{"formula": "SrTiNi2Zn", "sg": "#38", "case": "+2% biaxial strain in the (001) plane", "xc": "optB86b-vdW", "theoretical Eg [eV]": 0.00}
{"formula": "BaSnO2", "sg": "#99", "xc": "rev-vdW-DF2", "remark": "without LO-TO splitting", "top zone-centre optical mode [1/cm]": 323}
{"formula": "ordered Sn0.5Ge0.5Se2", "case": "isolated sheet, +2.4% biaxial strain in its plane", "xc": "DFT-PBEsol", "mean nearest-neighbour (NN) spacing [Å]": 2.613, "vertical distance between the top and bottom atoms [Å]": 3.061, "minimum first-shell distance around Ge [Å]": 2.580, "first-shell Ge bond distance (max.) [Å]": 2.614}
{"formula": "Ti3Co3GeSi2", "sg": "#189", "case": "-1.6% biaxial strain in the (0001) plane", "xc": "DFT-PBE", "mean atomic volume [A^3/atom]": 13.1}
{"formula": "Ba2LiOsO6", "sg": "#225", "case": "+1.5% biaxial strain in the (111) plane", "xc": "TPSS", "density of states within about 0.2 eV of the Fermi energy [states/eV per atom]": 0.432, "near-EF spin polarization [%]": 81.85, "maximum atom-resolved spin moment [μB]": 0.421}
{"formula": "ordered PbZr0.5Ti0.5O3", "sg": "#25", "xc": "MACE-MPA-0+D3(BJ) (machine-learned potential)", "lowest Γ-point phonon frequency excluding acoustic modes (imaginary reported as negative) [1/cm]": 18.22}
{"formula": "Ni2Ag3Cu11", "sg": "#156", "xc": "DFT (LDA)", "crystal density [g cm⁻³]": 9.912, "mean nearest-neighbour (NN) spacing [Å]": 2.495, "lattice parameter along the a axis [Å]": 2.586, "lattice parameter c [Å]": 32.97, "average Ni-site bond length (12 nearest neighbors) [Å]": 2.566}
{"formula": "CdCoTe2", "sg": "Cm", "xc": "PET-OMat-S (machine-learned potential)", "remark": "doubtful", "G_VRH [GPa]": 12.93, "E_Hill [GPa]": 34.82, "highest Gamma-point phonon wavenumber of the calculated cell [1/cm]": 190.5, "νH": 0.346, "vL (polycrystal) [km s⁻¹]": 3.091, "S-wave velocity of the polycrystalline material [km s⁻¹]": 1.498}
{"formula": "LiNbO3-type ZnSnO3", "sg": "#161", "xc": "DFT-PBE", "theoretical lowest direct bandgap [eV]": 0.803, "experimental value": "band gap = 3.4 eV"}
{"formula": "ordered CuIn0.5Al0.5O2", "sg": "#164", "xc": "rSCAN", "formation energy per atom [eV per atom]": -1.69}
{"formula": "Li2SbNbO6", "sg": "R-3", "case": "+1.5% uniaxial strain along [0001], other dimensions held", "xc": "WC", "theoretical lowest direct bandgap [eV]": 3.245}
{"formula": "wurtzite AlP", "xc": "GW (G₀W₀@PBE)", "theoretical Eg [eV]": 2.78, "experimental value": "AlP (zincblende, F-43m): band gap = 2.41 eV (300 K, indirect)"}